First-principles data

| Crystal | Symmetry | Case | Functional | Workfunction [eV] |
|---|---|---|---|---|
| Ba2Pt3Ge5 | Ibam | (021) surface | r2SCAN | 3.56 |
| Hf4NbGe4 | Pnma | (101) surface | r2SCAN | 4.17 |